## HfZr$_{2}$TiO$_{8}$ in Cm, biaxial ε$_{∥}$ = +1.5%, (010) plane
PET-OMat-S+D3(BJ) (machine-learned potential) results
volume: 13.8 Å³ per atom

## Sn$_{2}$SSe in Pmn2$_{1}$, uniaxial [001] strain of +1%
rev-vdW-DF2 results
hole mass (harmonic mean over directions): 0.256 m_e
energy relative to the unstrained cell: 0.159 meV/atom
uniaxial stress, positive in tension: 0.217 GPa

## W$_{3}$Mo$_{5}$N$_{8}$ in Cm, uniaxial [001] strain of +1%
PBE results
lattice constant a: 9.918 Å
lattice constant b: 5.726 Å
lattice constant c: 5.765 Å
density: 11.60 g/cm³
mean distance to the nearest neighbour: 2.165 Å
shortest distance from Mo to its first shell of neighbours: 2.147 Å

## NaSrVO$_{4}$ in Pnma
PBE+U results
volume: 15.5 Å³ per atom

## Sb$_{3}$N$_{5}$ in Cmcm, uniaxial [001] strain of +2.4%
PBEsol results
lattice constant a: 3.969 Å
lattice constant b: 10.56 Å
lattice constant c: 10.62 Å
density: 6.498 g/cm³
mean distance to the nearest neighbour: 2.058 Å
shortest distance from N to its first shell of neighbours: 2.021 Å

## LiPt$_{6}$Pd in P4/mmm
PET-OMat-S (machine-learned potential) results
shear modulus (Hill average): 76.61 GPa
Young's modulus (Hill average): 204.0 GPa
elastic constant C11: 274.1 GPa
elastic constant C12: 174.2 GPa
elastic constant C13: 161.2 GPa
elastic constant C33: 274.4 GPa

## Cd5Se4Te in I-4m2
PET-OMAD-S (machine-learned potential) results
lowest optical phonon at the zone centre (negative if imaginary): 29.41 cm⁻¹

## phenacite-type germanium nitride
r2SCAN results
remark: doubtful: it includes the strain energy of another functional's geometry
formation energy: -0.16 eV per atom
measured: Ge3N4 (phase not stated): formation enthalpy -61.9 kJ/mol (298 K)

## Hf$_{3}$Sn in Fm$\bar{3}$m
PBEsol results
remark: doubtful: the cell is unstable against strain in DFT
elastic constant C11: 102.2 GPa
elastic constant C12: 124.0 GPa
elastic constant C44: 54.46 GPa

## PtPdTe$_{2}$S$_{2}$ in Pm, biaxial ε$_{∥}$ = -1.6%, (001) plane
r2SCAN+D3(BJ) results
lattice constant a: 4.776 Å
lattice constant b: 3.754 Å
lattice constant c: 7.020 Å
density: 8.196 g/cm³
mean distance to the nearest neighbour: 2.492 Å
shortest distance from S to its first shell of neighbours: 2.424 Å

## BaSr$_{2}$Ti$_{3}$O$_{9}$ in P4/mmm, biaxial ε$_{∥}$ = -0.8%, (001) plane
HSE03 results
theoretical band gap: 2.92 eV

## In$_{2}$SeS in P$\bar{3}$m1
LDA results
volume: 26.8 Å³ per atom

## MgHgIn$_{4}$S$_{8}$ in F$\bar{4}$3m
HSE06 results
theoretical band gap: 1.91 eV

## CaIn$_{2}$Si$_{2}$ in P4mm, biaxial ε$_{∥}$ = +1%, (001) plane
r2SCAN results
lattice constant a: 4.431 Å
lattice constant c: 7.196 Å
density: 3.831 g/cm³
mean distance to the nearest neighbour: 2.792 Å
shortest distance from Si to its first shell of neighbours: 2.701 Å
longest distance from Si to its first shell of neighbours: 3.241 Å

## SiGe in P$\bar{6}$m2, biaxial ε$_{∥}$ = -1.5%, (10$\bar{1}$0) plane
LDA results
lowest optical phonon at the zone centre (negative if imaginary): 65.25 cm⁻¹

## 6H-silicon carbide, P63mc (form 2) before relaxation
PW91 results
remark: doubtful: it includes the strain energy of another functional's geometry
energy relative to the P63mc (form 1) structure: -0.15 meV/atom